Simulation summary

HfC in Fm-3m, Sn migration by the vacancy mechanism, on Hf's site, paired with a vacancy of Hf by PBEsol on r2SCAN geometries (remark: not checked against measurements; a lower resting form isn't counted) => solute-vacancy binding energy (positive if they attract) 1.51 eV
uncoated beta-Mo2N(001), ordered monolayer of the carboxylic acid C13H26O2 (R-COOH → RCOO* + ½ H2, R = dodecyl), Γ = 3.69 molecules nm⁻², 2/cell by rev-vdW-DF2 (remark: this kind of calculation missed its lab check; r2SCAN+rVV10's magnetism here may be an artefact; such tilts were far too large) => mean tilt of the tails from the surface normal 47.5 degrees